| Compound | Symmetry | System | Theory | Remark | Result |
|---|---|---|---|---|---|
| cubic zinc sulfide | F-43m | fluorine replacing sulfur at the intrinsic stacking fault on the (111) plane, charge +1 | DFT-r2SCAN | not checked against measurements | dopant segregation energy at the site closest to the fault plane, taken from the side of the polar fault with the lower dopant energy, negative values meaning segregation is favored -0.007 eV; dopant segregation energy at the most favorable site near the fault, taken from the side of the polar fault with the lower dopant energy, negative values meaning segregation is favored -0.020 eV |
| cubic silver | Fm-3m | boron interstitial at a coherent twin boundary (CTB) lying on (111) | PBEsol on rescaled r²SCAN geometries (VASP) | not checked against measurements | ΔE_seg, most favourable site in the fault, negative values favouring segregation -0.072 eV |
| Ni in place of one Al atom in the top plane of the Al-terminated NiAl(100) surface | - | - | BEEF-vdW on rescaled rev-vdW-DF2 geometries | the same calculation in rev-vdW-DF2 missed its lab check on pure metals | ΔE_seg (this site minus the equivalent site at 5.7 Å depth) -0.94 eV |
| single H-for-Si substitution in the terminating Si plane of IrSi(011) | - | axes b < a < c, H sits at the side of the vacancy, whose formation is included | RPBE on rescaled rev-vdW-DF2 geometries | the same calculation in rev-vdW-DF2 missed its lab check on pure metals; reference state: a whole plane shifted sideways, so it may depend on the slab's size | ΔE_seg (this site minus the equivalent site at 4.5 Å depth) -1.11 eV |
| Pt | Fm-3m | Be on Pt's site at the top of the slip by 1/6[11-2] on (111) | PBEsol on r²SCAN geometries | not checked against measurements | segregation energy at the site closest to the fault plane (negative = bound) 0.099 eV; E_seg at the most stable site near the fault, negative for binding -0.030 eV |